Simulation summary

Task: estimate the PET-OMAD-S (machine-learned potential) result for Cu2Cl3 (space group R-3c, No. 167).
Answer: heat of formation -0.50 eV per atom

Task: estimate the LDA result for Zr4S3Se4Te (space group Cm) (remark: doubtful: it includes the strain energy of another functional's geometry).
Answer: heat of formation -1.34 eV per atom